FeLa3O6 in Cmc2_1, #36, at T = 300 K
functional: r²SCAN+U
a-axis lattice thermal conductivity of a single 100 nm grain: 2.0 W/m-K
grain-interior phonon thermal conductivity parallel to b at 100 nm grain size: 1.8 W/m-K
lattice thermal conductivity κ_L of an individual 100 nm crystallite along the c axis: 2.6 W/m-K

Zr5RuSb3 in P63/mcm
functional: r²SCAN
remark: has imaginary modes
most negative phonon frequency: -61 cm⁻¹
ω_max: 252 cm⁻¹

InRh2Nb2Sb in I-42d, #122, holes
functional: HSE06 + spin-orbit coupling
maximum PF/τ at 300 K: 5.9 ×10¹⁰ W/(m K² s)
maximum PF/τ at 600 K: 19 ×10¹⁰ W/(m K² s)
maximum PF/τ at 900 K: 30 ×10¹⁰ W/(m K² s)

LaLiO2 in P2_1/c, #14, at T = 300 K
functional: r²SCAN
cubic anharmonic force as a percentage of the harmonic force at classical thermal displacements: 15
percentage of the inverse lifetime of heat-carrying phonons due to four-phonon collisions: 10
wave-like tunneling share of κ_L in percent: 21

MnMg4Te4Se in I-4, #82
functional: r²SCAN+rVV10
energy above the ground-state hull: 21 meV/atom
cohesive energy (E_coh): 3.35 eV atom⁻¹
ρ_calc: 3.92 g cm⁻³
formation enthalpy with spin-orbit coupling: -0.996 eV atom⁻¹

In2CuAgS4 in I-4, #82
functional: HSE06 + spin-orbit coupling
intrinsic carrier concentration at 900 K: 1.8e+16 cm⁻³

LiZnPS4 in I-4
functional: r²SCAN
wavenumber of the most intense infrared band: 548 cm⁻¹
maximum IR mode intensity: 968 km/mol
sum of infrared (IR) band intensities: 2521 km/mol
maximum polar-mode LO frequency ω_LO: 585 cm⁻¹

InMgHo in P-62m, #189
functional: r²SCAN + spin-orbit coupling
remark: The undoped crystal's own electrons and holes change the coefficient by 10 μV/K or more up to 10²⁰ per cm³ at 300 K, up to 10²¹ at 600 K and up to 10²¹ at 900 K, and the second set's often at heavier doping and lower temperature too. Those values, of which some even have their sign reversed, hang on the overlap, and on giving electrons and holes the same relaxation time. r2SCAN can close a real gap. In the DFT code and without spin-orbit coupling, HSE06 gives these bands no gap
intrinsic Seebeck coefficient along the a axis at 300 K: -6 μV K⁻¹
intrinsic Seebeck coefficient along the a axis at 600 K: -15 μV K⁻¹
intrinsic Seebeck coefficient along the a axis at 900 K: -20 μV K⁻¹
undoped c-axis Seebeck coefficient at 300 K: -21 μV K⁻¹
undoped c-axis Seebeck coefficient at 600 K: -36 μV K⁻¹
undoped c-axis Seebeck coefficient at 900 K: -35 μV K⁻¹